Computed values

r2SCAN gives trigonal In7Sn2 (P-31m) ((11-20)-plane biaxial strain: +1.6%, cell clamped out of plane) (remark: without LO-TO splitting) a top optical phonon of 90 cm-1.
LDA predicts that cubic NbNiSn (F-43m) (under 1.5 GPa pressure) (remark: without LO-TO splitting) has a top optical phonon of 232 cm-1.
SevenNet-l3i5 (machine-learned potential) gives monoclinic NbMoSi4 (C2/m) (under 4.5 GPa pressure) (remark: without LO-TO splitting) a top optical phonon of 469 cm-1.
PET-MAD-S 1.6 (machine-learned potential) gives cubic LaAlH6 (Fm-3m) (remark: without LO-TO splitting) a top optical phonon of 1918 cm-1.
PBEsol gives trigonal MgCdHg4Te6 (P3m1) (remark: without LO-TO splitting) a top optical phonon of 253 cm-1.
PBEsol gives YTlSSe (P-6m2) (remark: without LO-TO splitting) a top optical phonon of 280 cm-1.
HSE06 gives tetragonal TiAuZn2 (P4/mmm) (remark: without LO-TO splitting) a top optical phonon of 266 cm-1.
HSE06 gives MgScPt (I4mm) (on the lattice of MgScNi) (remark: without LO-TO splitting) a top optical phonon of 312 cm-1.
EAM (force field) predicts that C16 Zr2Ni (I4/mcm) ([110] axis strained uniaxially by +1.5%) (remark: without LO-TO splitting) has a top optical phonon of 263 cm-1.
PBEsol predicts that cubic KSrP (F-43m) (remark: without LO-TO splitting) has a top optical phonon of 193 cm-1.
r2SCAN predicts that CdAlSiN3 (P21) (remark: without LO-TO splitting) has a top optical phonon of 910 cm-1.
r2SCAN gives orthorhombic MgHg4STe4 (Imm2) ([001] axis strained uniaxially by -1%) (remark: without LO-TO splitting) a top optical phonon of 307 cm-1.
r2SCAN gives rhombohedral Nb2Cr3Mo (R-3m) (remark: without LO-TO splitting) a top optical phonon of 394 cm-1.
PBEsol predicts that orthorhombic BaSrLa2Ag8 (Immm) (remark: without LO-TO splitting) has a top optical phonon of 154 cm-1.
PBEsol gives hexagonal Ta3V2N5 (P-6m2) (remark: without LO-TO splitting) a top optical phonon of 656 cm-1.
r2SCAN predicts that orthorhombic Hg4STe3 (Amm2) (remark: without LO-TO splitting) has a top optical phonon of 218 cm-1.
vdW-DF3-opt2 gives YScAg2 (Fm-3m) (remark: without LO-TO splitting) a top optical phonon of 178 cm-1.
r2SCAN predicts that hexagonal SrAuSb (P-6m2) (remark: without LO-TO splitting) has a top optical phonon of 155 cm-1.
PBEsol gives hexagonal NbCuSn (P6_3/mmc) (remark: without LO-TO splitting) a top optical phonon of 216 cm-1.
PET-OMat-S (machine-learned potential) predicts that orthorhombic CrCo2 (Immm) (remark: without LO-TO splitting) has a top optical phonon of 258 cm-1.
MACE-MPA-0 (machine-learned potential) gives tetragonal Au2Cu2SnSb (I4mm) ((001) in-plane biaxial strain of +1%) (remark: without LO-TO splitting) a top optical phonon of 154 cm-1.
HSE06 predicts that In3IrAu2 (P4/mmm) (remark: without LO-TO splitting) has a top optical phonon of 161 cm-1.
PET-OMAD-S (machine-learned potential) gives Ga5P4Sb (Imm2) (remark: without LO-TO splitting) a top optical phonon of 370 cm-1.
HSE06 gives tetragonal IrPt (P4/nmm) (remark: without LO-TO splitting) a top optical phonon of 218 cm-1.